DFT-r2SCAN gives the Ca-La-Ga compound Ca5LaGa6 [Cmmm] an ε_1 at 633 nm of -8.7 and an optical dielectric constant (imaginary part, 633 nm) of 16.
DFT-r2SCAN predicts that the Mn-Pd-Cu compound MnPd14Cu [P4/mmm] has a fractional change in magnetic moment per fractional change in volume of 1.14 and a K of 176 GPa.
DFT-r2SCAN gives ErWB4 [Pbam] a density of states effective mass for electrons of 1.7 mₑ, a N_C (300 K) of 5.4e+19 cm^-3, an energy of the next conduction band above the lowest one of 0.06 eV, a m_h* of 0.36 mₑ, a hole density-of-states effective mass of 1.1 mₑ and an effective DOS N_v (T = 300 K) of 2.7e+19 cm^-3.
r2SCAN+rVV10 gives ordered Ba0.75Ca0.25S [P4/mmm] a ΔH_f of -2.39 eV atom⁻¹.
r2SCAN+rVV10 shifted to the HSE06 gap predicts that K3NdHo2S6 (potassium neodymium holmium sulfide) [C2/m] has a n(0) of 2.16, a high-frequency dielectric constant ε_∞ of 4.67, an optical constant n at 589 nm of 2.26, a long-wavelength Δn of 0.108, a birefringence at a wavelength of 589 nm of 0.136 and an Abbe number V_d of 15.
DFT-r2SCAN gives the Pd-Au compound Pd5Au7 [C2/m] a Pd 4d partial density of states at the Fermi level per eV per Pd atom of 0.56 and an Au 5d partial density of states at the Fermi level per eV per Au atom of 0.11.
DFT-HSE06 predicts that Ni2In-type CaH2 [P63/mmc] has a computed E_g of 1.50 eV.
DFT-r2SCAN gives the Sr-In-Sn compound SrIn2Sn2 [I4/mmm] a V_zz at the Sr nucleus of -1.50 ×10²¹ V/m², an electric field gradient asymmetry η at the strontium nucleus of 0.00, an absolute value of eQV_zz/h at the strontium nucleus of 11.1 MHz, a highest Sr NQR frequency of 1.85 MHz, a V_zz at the In nucleus of -7.89 ×10²¹ V/m² and an electric field gradient asymmetry η at the indium nucleus of 0.00.
r2SCAN shifted to the HSE06 gap predicts that Na3Bi2ScS6 (sodium bismuth scandium sulfide) [C2/m] has an E_onset (direct absorption, α = 1/μm) of 3.06 eV, a computed optical absorption onset relative to E_g of 0.51 eV, an E_onset (direct absorption, α = 10/μm) of 3.13 eV, an α at 589 nm (direct transitions only) of 0.00 per μm and a limiting efficiency of a 0.5-micrometre-thick solar cell based on the direct absorption spectrum of 3.5 %.
r2SCAN shifted to the HSE06 gap predicts that KHF2 [R-3m] has an E_onset (direct absorption, α = 1/μm) of 8.78 eV, a computed optical absorption onset relative to E_g of 0.06 eV, an E_onset (direct absorption, α = 10/μm) of 9.68 eV, an α at 589 nm (direct transitions only) of 0.00 per μm and a limiting efficiency of a 0.5-micrometre-thick solar cell based on the direct absorption spectrum of 0.0 %.
r2SCAN+rVV10 predicts that C8H16N2O2S2 [P21/c] has a VB1–VB2 splitting of 0.00 eV.
r2SCAN+rVV10 predicts that FrYbTe2 (francium ytterbium telluride) [R-3m] has an abs(m_spin) on Yb (SOC) of 0.46 μ_B.